crystal, space group, method, result
tetragonal Cu2ZnHfTe4, I-4, r²SCAN, calculated VBM–CBM gap 0.84 eV
tetragonal Fe3Ni5Si, P4/mmm, r²SCAN, V/N 11.5 Å^3/atom